First-principles data

| Compound | Symmetry | Case | Method | Lowest zone-center optical phonon frequency (negative if imaginary) [cm⁻¹] |
|---|---|---|---|---|
| ZrHfSn2O6 | No. 225 | - | PBEsol | -200.9 |
| AlCoMnSi | No. 216 | +1.5% uniaxial strain along [111], other dimensions held | PET-OMat-S (machine-learned potential) | 226.2 |